When CoCrP2 (#26) is calculated with r2SCAN meta-GGA, the mean Bader effective charge QB of Cr is 0.92 e, the mean Bader effective charge QB of Co is 0.23 e and the mean Bader effective charge QB of P is -0.57 e.